DD-r²SCANH predicts that Na2Li2Si3O8 (space group I-4) has a calculated VBM–CBM gap of 8.75 eV.